First-principles data

Crystal, System, Functional, Remark, Result
V_O+2F near the interface of a-SiO2 on a-InGaZnO4 (model 2), 5.7 angstroms inside the SiO2 (amorphous) from interface 2, HSE06, one site in one model; not checked against measurements, "ΔE of the passivation reaction with F2 molecules as reference, EF = midgap of a-InGaZnO4 (ΔE < 0 exothermic) -7.60 eV; energy of the passivation reaction with 2 HF that releases H2 (negative = exothermic), EF at midgap of amorphous InGaZnO4 -1.79 eV"
an O vacancy with added F near the interface of amorphous Al2O3 on amorphous InGaZnO4, 2.0 Å into the amorphous Al2O3 from interface 1, HSE06, one site in one model; a lower structure may be missing; not checked against measurements, "ΔE of the passivation reaction with F2 molecules as reference, EF = midgap of a-InGaZnO4 (ΔE < 0 exothermic) -3.88 eV; passivation energy relative to HF less 1/2 H2, EF at midgap of amorphous InGaZnO4 (negative if exothermic) -0.98 eV"